Calculations on silver chromium disulfide (AgCrS2) [R3m] with GW (G0W0 from r2SCAN) yield a calculated bandgap of 2.19 eV.
Calculations on BiCaSr2O6 [C2/m] with r2SCAN yield a calculated bandgap of 0.00 eV.
Calculations on gersdorffite-P213 (nickel arsenic sulfide) with HSE06 yield a calculated bandgap of 0.00 eV.
With HSE06, we obtain for V2CaO5 [Cmcm] a calculated bandgap of 3.57 eV.
With r2SCAN, we obtain for SrCoPdAl5 [Imm2] a calculated bandgap of 0.00 eV.
Calculations on strontium dialuminate (SrAl4O7) [C2/c] with GW (G0W0 from r2SCAN) yield a calculated bandgap of 6.96 eV. In experiments on SrAl4O7 (C2/c), the optical gap is 5.11 eV (powder, doped with 15% Dy3+, combustion synthesis, UV absorption).
With HSE06, we obtain for PaCaSr2O6 [P21/c] a calculated bandgap of 0.25 eV.
With HSE06, we obtain for LiInSnF6 [P-31c] a calculated bandgap of 4.42 eV.
Calculations on Ni5MgP [P4/mmm] with r2SCAN yield a calculated bandgap of 0.00 eV.
With HSE06, we obtain for silicon carbide (SiC) [P63mc] a calculated bandgap of 2.87 eV. Experimentally, SiC (4H, P63mc) has a band gap of 3.26 eV (below 5 K).
Calculations on K2Cu3ZnP3O12F [P21/m] with HSE06 yield a calculated bandgap of 4.05 eV.
Calculations on RuNiCr2 [P4/mmm] with r2SCAN yield a calculated bandgap of 0.00 eV.